[RPBE on r2SCAN geometries] MoC (P-6m2), Fe diffusion via vacancies, on Mo's site, paired with a vacancy of Mo: μ(Fe) in the lowest-energy state = 0 Bohr magnetons